First-principles data

When cubic La3Te4 (I-43d) (structure optimized with r2SCAN) is calculated with HSE06 + Boltzmann transport with a constant mean free path (remark: the same calculation in r2SCAN missed its lab check; without dispersion, so weakly bound layers or chains may lie too far apart), the ordinary Hall effect (OHE) coefficient at 295 K (weak field, negative for electrons) is -14.2 ×10⁻¹⁰ m³/C. When Al2Y (Fd-3m) (r2SCAN structure) is calculated with r2SCAN + SOC + Boltzmann transport with a constant relaxation time (remark: the same calculation in r2SCAN missed its lab check on Hall coefficients for a constant mean free path), the ordinary Hall effect (OHE) coefficient at 295 K (weak field, negative for electrons) is 2.87 ×10⁻¹⁰ m³/C. When orthorhombic NiMgGe (Pnma) (r²SCAN meta-GGA geometry, axes labelled c, a, b from longest to shortest) is calculated with LAK + Boltzmann transport with a constant mean free path (remark: the same calculation in r2SCAN missed its lab check; the mean Hall coefficient's sign depends on the scattering that is assumed; so anisotropic that a polycrystal's value can lie far from the mean), the ordinary R_H at 295 K (H ∥ a, low-field limit, negative if electron-like) is -0.969 ×10⁻¹⁰ m³/C, the ordinary R_H (B ∥ b, B → 0, 295 K) is -0.063 ×10⁻¹⁰ m³/C, the ordinary Hall resistivity per unit field ρ_H/B at 295 K for weak B along c (negative for electron-like conduction) is -0.264 ×10⁻¹⁰ m³/C and the direction-averaged initial slope dρ_H/dB of the ordinary Hall resistivity at 295 K (negative if electron-like) is -0.432 ×10⁻¹⁰ m³/C. When CsCl-type CaTl (Pm-3m) (r2SCAN structure) is calculated with LAK + Boltzmann transport with a constant relaxation time (remark: the same calculation in r2SCAN missed its lab check on Hall coefficients for a constant mean free path), the ordinary Hall effect (OHE) coefficient at 295 K (weak field, negative for electrons) is 0.320 ×10⁻¹⁰ m³/C. We ran r2SCAN + SOC + Boltzmann transport with a constant relaxation time on tetragonal Cd2SrGe2 (I4/mmm) (structure optimized with r2SCAN) (remark: the same calculation in r2SCAN missed its lab check on Hall coefficients for a constant mean free path; the mean Hall coefficient's sign depends on the scattering that is assumed) and found that its ordinary R_H at 295 K (H ∥ a, low-field limit, negative if electron-like) is 8.86 ×10⁻¹⁰ m³/C, its ordinary Hall resistivity per unit field ρ_H/B at 295 K for weak B along c (negative for electron-like conduction) is 3.77 ×10⁻¹⁰ m³/C and its direction-averaged initial slope dρ_H/dB of the ordinary Hall resistivity at 295 K (negative if electron-like) is 7.17 ×10⁻¹⁰ m³/C. We ran LAK + Boltzmann transport with a constant relaxation time on ReAl12 (Im-3) (r2SCAN structure) (remark: the same calculation in r2SCAN missed its lab check on Hall coefficients for a constant mean free path) and found that its ordinary Hall effect (OHE) coefficient at 295 K (weak field, negative for electrons) is 8.51 ×10⁻¹⁰ m³/C. When Heusler LiAg2In (Fm-3m) (r2SCAN structure) is calculated with HSE06 + Boltzmann transport with a constant relaxation time (remark: the same calculation in r2SCAN missed its lab check on Hall coefficients for a constant mean free path), the ordinary Hall effect (OHE) coefficient at 295 K (weak field, negative for electrons) is 0.623 ×10⁻¹⁰ m³/C. We ran LAK + Boltzmann transport with a constant relaxation time on hexagonal Pb3Lu5 (P63/mcm) (structure optimized with r2SCAN) (remark: the same calculation in r2SCAN missed its lab check on Hall coefficients for a constant mean free path) and found that its ordinary R_H at 295 K (H ∥ a, low-field limit, negative if electron-like) is -17.4 ×10⁻¹⁰ m³/C, its ordinary Hall resistivity per unit field ρ_H/B at 295 K for weak B along c (negative for electron-like conduction) is -5.55 ×10⁻¹⁰ m³/C and its direction-averaged initial slope dρ_H/dB of the ordinary Hall resistivity at 295 K (negative if electron-like) is -13.4 ×10⁻¹⁰ m³/C.